{"formula": "Ba2Ga3Si", "sg": "P-6m2", "xc": "LDA (VWN)", "density of states within about 0.2 eV of the Fermi energy [states/eV per atom]": 0.656}
{"formula": "Al4Co5Sn", "sg": "P4/mmm", "xc": "PBEsol+SOC", "density of states within about 0.2 eV of the Fermi energy [states/eV per atom]": 0.516}
{"formula": "CN4Ta3Ti2", "sg": "P3m1", "xc": "HSE06", "density of states within about 0.2 eV of the Fermi energy [states/eV per atom]": 0.171, "spin polarization around the Fermi energy [%]": 34.14, "maximum spin magnetic moment on a single atom [μ_B]": 0.599}
{"formula": "MgTi5", "sg": "P-6m2", "case": "at 5 GPa", "xc": "MS-PBEl", "density of states within about 0.2 eV of the Fermi energy [states/eV per atom]": 0.889}
{"formula": "Ta5Co", "sg": "Cmmm", "xc": "HSE06", "density of states within about 0.2 eV of the Fermi energy [states/eV per atom]": 0.555, "spin polarization around the Fermi energy [%]": -1.21, "maximum spin magnetic moment on a single atom [μ_B]": 1.824}
{"formula": "Ag6Al", "sg": "C2/m", "xc": "WC", "density of states within about 0.2 eV of the Fermi energy [states/eV per atom]": 0.288}
{"formula": "Ta3Nb4", "sg": "I4/mmm", "case": "-0.8% biaxial strain in the (001) plane", "xc": "r²SCAN", "density of states within about 0.2 eV of the Fermi energy [states/eV per atom]": 1.413, "E(ε) − E(0) [meV/atom]": 1.827, "avg. in-plane stress (+ = tension) [GPa]": -1.754}
{"formula": "WMoCSi", "sg": "Pmm2", "xc": "HSE06", "density of states within about 0.2 eV of the Fermi energy [states/eV per atom]": 0.353, "mean magnitude of the group velocity on the Fermi surface [10⁵ m/s]": 4.673}
{"formula": "AlIn4N2Sb3", "sg": "R3m", "xc": "LDA", "remark": "doubtful", "density of states within about 0.2 eV of the Fermi energy [states/eV per atom]": 0.233}
{"formula": "Mo7Ta", "sg": "Im-3m", "xc": "LDA", "density of states within about 0.2 eV of the Fermi energy [states/eV per atom]": 0.602}
{"formula": "GeSSc2Te3", "sg": "R3m", "case": "under biaxial strain of +1% in the (0001) plane", "xc": "HSE06", "density of states within about 0.2 eV of the Fermi energy [states/eV per atom]": 0.210}
{"formula": "GeS3SnTe", "sg": "P3m1", "case": "under biaxial strain of -1.5% in the (0001) plane", "xc": "rev-vdW-DF2", "density of states within about 0.2 eV of the Fermi energy [states/eV per atom]": 0.509, "avg. in-plane stress (+ = tension) [GPa]": -0.938}